DFT results

| Formula | Symmetry | System | Functional | Remark | Result |
|---|---|---|---|---|---|
| NbPS | Immm | neutral vacancy on the phosphorus sublattice (V(P)), 30-site supercell, all Δμ = 0 relative to the elemental phases | PET-MAD-S 1.6 (machine-learned potential) | - | ΔE_f 1.5 eV |
| InGaO3 | R3c | Mo substituting for In, 12.5% Mo | DFT (PBEsol) | doubtful | maximum atom-resolved spin moment 1.535 μB |